Within MACE-MPA-0 (machine-learned potential), PbCdS2 (P4/mmm) (on the lattice of SnCdS2) is found to have a bulk modulus B0 of 69 GPa.
GeSn5N8 (F-43m) was studied in PET-OMAD-S (machine-learned potential), where its bulk modulus B0 equals 180 GPa.